Calculations on Ga2GeO5 in Pnnm with r2SCAN yield a theoretical density of 4.94 g/cm^3, an energy relative to competing phases of 14 meV per atom and an E_coh per atom of 4.94 eV/atom. In the lab, Ga2GeO5 (Pnnm) shows a density of 4.98 g/cm³.